DFT results

Crystal & Case & Theory & Remark & Apparent activation energy relative to the separated neutral site and gas-phase H2 [eV] \\
\hline
interface-adjacent O vacancy for o-HfO2(100) on a-SiO2 & 0.7 Å into the orthorhombic HfO2 from interface 1, total charge 0, reaction: among the atoms of the O vacancy + H2, a step that breaks O-Si and forms Hf-O and Hf-H & HSE06 & one path at one site in one model; a more direct path may be much lower; a doubtful saddle; no saddle lies above both ends; not checked against measurements & -0.18 \\